First-principles data

With PET-OMAD-S (machine-learned potential), we obtain for Zn_Cu (site 1 of 2) in tetragonal Al₂Cu₂NiIrTi₂ (No. 115) (1 of 8 replaced) a substitution energy E_sub of 0.1 eV.

Calculations on Se_S in cubic cadmium sulfide (No. 216) (1 of 16 replaced) with TPSS yield a substitution energy E_sub of 0.1 eV.

Calculations on Cd_Zn (site 2 of 3) in triclinic Zn₃Hg₅Te₈ (No. 1) (1 of 6 replaced) with DFT-LDA (remark: doubtful: it includes the strain energy of another functional's geometry) yield a substitution energy E_sub of 0.0 eV.

With PET-OMat-S (machine-learned potential), we obtain for Sc_W in β-tungsten disilicide (1 of 9 replaced) a substitution energy E_sub of -0.3 eV.

With MACE-MPA-0 (machine-learned potential), we obtain for Al_Sn in trigonal SnNiY (No. 157) (1 of 9 replaced) a substitution energy E_sub of 0.3 eV.

With r2SCAN meta-GGA, we obtain for Sb_Bi in tetragonal AlBiO₃ (No. 99) (1 of 8 replaced) a substitution energy E_sub of 0.3 eV.

Calculations on As substituting for Se in a sheet of ZrSeTe (1 in 12) with DFT (PBEsol) (remark: doubtful) yield a substitution energy E_sub of 1.5 eV.

With PET-OMAD-S+D3(BJ) (machine-learned potential), we obtain for N substituting for P (site 1 of 4) in Ga5AlP4As2 (Pm) (1 in 8) a substitution energy E_sub of 0.7 eV.

Calculations on Ti_Mn in cubic RhMn₄Ta (No. 216) (1 of 16 replaced) with SevenNet-0 (machine-learned potential) yield a substitution energy E_sub of -0.2 eV.

Calculations on Br_Se (site 3 of 4) in trigonal MoW₃S₂Se₄Te₂ (No. 156) (1 of 12 replaced) with DFT-LDA (remark: doubtful: it includes the strain energy of another functional's geometry) yield a substitution energy E_sub of 1.1 eV.

With HSE06 hybrid DFT, we obtain for O_N (site 2 of 3) in monoclinic ZnSrC₂N₄ (No. 11) (1 of 16 replaced) a substitution energy E_sub of -0.7 eV.

With AM05, we obtain for S substituting for P in Ag2PO4 (Fddd) (1 in 6) (remark: doubtful: it includes the strain energy of another functional's geometry) a substitution energy E_sub of 2.5 eV.